DFT results

Crystal & Symmetry & Theory & ΔH$_{f}$ [eV/atom] \\
\hline
HfZrTi$_{2}$O$_{8}$ & Pmm2 & GGA-PBEsol & -3.22 \\
Al$_{3}$NbO$_{7}$ & Cmmm & SevenNet-0 (machine-learned potential) & -2.32 \\